Computed values

AlIrO4 (I4_1md) / MACE-MPA-0 (machine-learned potential) / heat of formation: -1.80 eV atom⁻¹
In2Cu2NiPdZr2 (P-4m2) / r2SCAN+rVV10 / heat of formation: -0.47 eV atom⁻¹